Simulation summary

Q: What does EAM (force field) give for the (100) surface of Fe3Co (Pmma) (4.0 Å film)?
A: The γ_surf is 1.6 J/m^2.

Task: estimate the PBEsol result for the (11-20) surface of layered LiMoO2 (R-3m) (5.5 Å film).
Answer: electron affinity χ 3.0 eV

Q: What does PBEsol give for a (010)-oriented Ca1 Ga1 Pt1 surface (Pnma, orthorhombic) (4.4 Å thick)?
A: The workfunction is 2.8 eV.

Task: estimate the RPBE result for C1 Cr1 Te1 (Pmn2_1, orthorhombic) (remark: doubtful: it includes the strain energy of another functional's geometry).
Answer: heat of formation 0.6 eV atom⁻¹

Q: What does vdW-DF-cx give for a sheet of NbSSe (P-3m1) (1 layer)?
A: The electronic DOS in a window of about ±0.2 eV centered on the Fermi energy is 0.911 states/eV per atom.

Q: What does PBE give for a (110)-oriented silica surface (I-4, tetragonal) (18.8 Å thick)?
A: The theoretical band gap is 3.8 eV.
When bulk SiO2 (quartz, P3121) is measured, the band gap is 9.3 eV (single crystal, 298 K, indirect).

Q: What does PBE give for Ba4 Pb1 S8 Sn3 (P1, triclinic)?
A: The heat of formation is -1.3 eV atom⁻¹.

Q: What does PBE+D3 give for a C-for-N substitution in Al1 As1 Ga1 N1 (P3m1, trigonal) (substitution level 1/9) (remark: doubtful: it includes the strain energy of another functional's geometry)?
A: The substitutional energy is 1.2 eV.

Q: What does SCAN give for a (11-20)-oriented lanthanum yttrium sulfide surface (P3m1, trigonal) (9.0 Å thick)?
A: The electron affinity χ is 2.5 eV.

Q: What does LAK give for B1 C1 Si4 Ti12 (P-62m, hexagonal)?
A: The electronic DOS in a window of about ±0.4 eV centered on the Fermi energy is 0.493 states/eV per atom.

Q: What does PET-MAD-S 1.6 (machine-learned potential) give for V2N (I41/amd)?
A: The elastic stiffness coefficient c44 is 104.0 GPa.

Task: estimate the r2SCAN+rVV10 result for an Au-for-Pd substitution in Heusler LiPd2Ge (substitution level 1/16) (remark: doubtful: it includes the strain energy of another functional's geometry).
Answer: substitutional energy 0.8 eV